DFT results

tantalum metal (Im-3m, no. 229), unsupported (110) film with a thickness of 1.87 nm, made, 8 atomic layers, 300 K, current along [001] by PBEsol on rescaled r²SCAN geometries (remark: not checked against measurements) => ballistic electrical conductance per unit transverse length 40.7 G₀/nm, ballistic Landauer conductance per cross-sectional area G/A 1.70 ×10¹⁵ S/m², ballistic conductance per area normalized to the bulk value 0.918, conductivity relative to bulk at the same constant relaxation time 0.830
iridium (Fm-3m, no. 225), unsupported (100) film with a thickness of 0.77 nm, made, 4 atomic layers, with 6.7 Cl atoms/nm² adsorbed in an ordered layer on the top face, 300 K, current along [001] by RPBE on rescaled r²SCAN geometries (remark: not checked against measurements) => ballistic electrical conductance per unit transverse length 14.7 G₀/nm, ballistic Landauer conductance per cross-sectional area G/A 1.47 ×10¹⁵ S/m², ballistic conductance per area normalized to the bulk value 0.730, conductivity relative to bulk at the same constant relaxation time 0.421, ballistic conductance normalised by that of the bare film for the same transport direction 0.667
copper dialuminide (I4/mcm, no. 140), unsupported (110) film with a thickness of 1.84 nm, made, 17 atomic layers, both faces Al-terminated and cut 1.35 Å above the next Al layer, 300 K, current along [1-1-1] by RPBE on rescaled r²SCAN geometries (remark: not checked against measurements) => ballistic electrical conductance per unit transverse length 19.5 G₀/nm, ballistic Landauer conductance per cross-sectional area G/A 0.805 ×10¹⁵ S/m², ballistic conductance per area normalized to the bulk value 0.829, conductivity relative to bulk at the same constant relaxation time 0.635
titanium mononitride (Fm-3m, no. 225), unsupported (111) film with a thickness of 0.61 nm, made, 5 atomic layers, both faces Ti-terminated, 300 K, current along [1-21] by PBEsol on rescaled r²SCAN geometries (remark: not checked against measurements) => ballistic conductance per unit width for a Fermi level shift of -0.2 eV 6.70 G₀/nm, ballistic conductance per unit width for a Fermi level shift of -0.1 eV 6.23 G₀/nm, ballistic conductance per unit width for a Fermi level shift of +0.1 eV 5.29 G₀/nm, ballistic conductance per unit width for a Fermi level shift of +0.2 eV 5.85 G₀/nm
IrAl (Pm-3m, no. 221), unsupported (110) film with a thickness of 1.91 nm, made, 9 atomic layers, 300 K, current along [1-10] by RPBE on rescaled r²SCAN geometries (remark: not checked against measurements) => ballistic electrical conductance per unit transverse length 6.81 G₀/nm, ballistic Landauer conductance per cross-sectional area G/A 0.274 ×10¹⁵ S/m², ballistic conductance per area normalized to the bulk value 0.852, conductivity relative to bulk at the same constant relaxation time 0.751
osmium (P63/mmc, no. 194), unsupported (11-20) film with a thickness of 1.1 nm, made, 8 atomic layers, 300 K, current along [0001] by DFT-r2SCAN (remark: not checked against measurements; the relaxation wasn't fully converged; magnetic here, unlike the bulk, perhaps spuriously; functionals differ widely on its moments) => ballistic conductance per unit width for a Fermi level shift of -0.2 eV 14.5 G₀/nm, ballistic conductance per unit width for a Fermi level shift of -0.1 eV 14.3 G₀/nm, ballistic conductance per unit width for a Fermi level shift of +0.1 eV 12.7 G₀/nm, ballistic conductance per unit width for a Fermi level shift of +0.2 eV 12.8 G₀/nm
ruthenium metal (P63/mmc, no. 194), unsupported (10-10) film with a thickness of 1.88 nm, made, 16 atomic layers, both faces Ru-terminated and cut 0.78 Å above the next layer, 300 K, current along [0001] by RPBE on rescaled r²SCAN geometries (remark: not checked against measurements; functionals differ widely on its moments) => ballistic electrical conductance per unit transverse length 27.0 G₀/nm, ballistic Landauer conductance per cross-sectional area G/A 1.10 ×10¹⁵ S/m², ballistic conductance per area normalized to the bulk value 0.670, conductivity relative to bulk at the same constant relaxation time 0.426, majority-spin ballistic conductance fraction G_maj/(G_maj + G_min) 53 %
Mo (Im-3m), free-standing 1.12 nm thick (110) film, 5 atomic layers, with 7.1 N atoms/nm² adsorbed in an ordered layer on the top face, 300 K, current along [1-1-1] by DFT-r2SCAN (remark: not checked against measurements) => ballistic conductance per unit width for a Fermi level shift of -0.2 eV 14.4 G₀/nm, ballistic conductance per unit width for a Fermi level shift of -0.1 eV 14.6 G₀/nm, ballistic conductance per unit width for a Fermi level shift of +0.1 eV 12.2 G₀/nm, ballistic conductance per unit width for a Fermi level shift of +0.2 eV 13.4 G₀/nm
moly disilicide (I4/mmm, no. 139), unsupported (001) film with a thickness of 0.78 nm, made, 6 atomic layers, both faces Si-terminated and cut 1.29 Å above the next Mo layer, with 9.7 Cl atoms/nm² adsorbed in an ordered layer on the top face, 300 K, current along [010] by DFT-r2SCAN (remark: not checked against measurements; the adsorbed atoms are so close that they probably repel and overlap) => ballistic conductance per unit width for a Fermi level shift of -0.2 eV 5.09 G₀/nm, ballistic conductance per unit width for a Fermi level shift of -0.1 eV 4.83 G₀/nm, ballistic conductance per unit width for a Fermi level shift of +0.1 eV 6.11 G₀/nm, ballistic conductance per unit width for a Fermi level shift of +0.2 eV 6.76 G₀/nm
niobium monoarsenide (I41md, no. 109), unsupported (001) film with a thickness of 1.18 nm, made, 8 atomic layers, unlike faces with the top one Nb-terminated, with 8.3 F atoms/nm² adsorbed in an ordered layer on the top face, 300 K, current along the more conductive in-plane <100> axis by PBEsol + non-self-consistent spin-orbit coupling on rescaled r²SCAN geometries (remark: not checked against measurements) => ballistic electrical conductance per unit transverse length 7.96 G₀/nm, ballistic Landauer conductance per cross-sectional area G/A 0.528 ×10¹⁵ S/m², ballistic conductance per area normalized to the bulk value 11.4, conductivity relative to bulk at the same constant relaxation time 9.87
tantalum monoarsenide (I41md, no. 109), unsupported (100) film with a thickness of 1.21 nm, made, 7 atomic layers, 300 K, current along [001] by RPBE on rescaled r²SCAN geometries (remark: not checked against measurements; functionals differ widely on its moments) => ballistic electrical conductance per unit transverse length 1.75 G₀/nm, ballistic Landauer conductance per cross-sectional area G/A 0.111 ×10¹⁵ S/m², ballistic conductance per area normalized to the bulk value 5.81, conductivity relative to bulk at the same constant relaxation time 3.54, majority-spin ballistic conductance fraction G_maj/(G_maj + G_min) 50 %
cobalt monoaluminide (Pm-3m, no. 221), unsupported (110) film with a thickness of 1.2 nm, made, 6 atomic layers, 300 K, current along [001] by DFT-PBEsol (remark: not checked against measurements) => ballistic conductance per unit width for a Fermi level shift of -0.2 eV 12.1 G₀/nm, ballistic conductance per unit width for a Fermi level shift of -0.1 eV 11.9 G₀/nm, ballistic conductance per unit width for a Fermi level shift of +0.1 eV 9.98 G₀/nm, ballistic conductance per unit width for a Fermi level shift of +0.2 eV 9.56 G₀/nm